* 1,3-dimethylimidazol-2-ylidene adsorbed on dried amorphous SiO2, with strained, exposed Si and 1.4 free OH per nm², not dissociated, surface concentration 0.69E14 cm-2: HSE06-D3//r2SCAN+rVV10 (remark: the same calculation in r2SCAN+rVV10 missed its lab check; one small patch, and a learned potential made the glass; the surface is metastable, as it has a lower form) energy of adsorption, negative when adsorption is favorable -2.90 eV
* EtSH adsorbed on Si(100)-(2×1), with one H on each dimer atom, not dissociated, surface concentration 0.85E14 cm-2: RPA+rSE@PBEsol//r2SCAN+rVV10 (remark: not checked against measurements) energy of adsorption, negative when adsorption is favorable -0.30 eV